{"formula": "In3O3F2", "sg": "C2/m, #12", "case": "gap: G0W0, wavelength: 589, thickness: 500", "xc": "r²SCAN with independent particles and G0W0's gap", "polarization anisotropy of the absorption onset [eV]": 0.48, "α(589 nm) [per μm]": 0.00, "photovoltaic efficiency limit for an absorber thickness of 500 nm [%]": 0.0, "independent-particle electronic dielectric constant": 3.04, "Abbe coefficient": 28.2}
{"formula": "Al2PSe", "sg": "P-3m1, #164", "xc": "r²SCAN+rVV10", "E_form [eV per atom]": -0.7}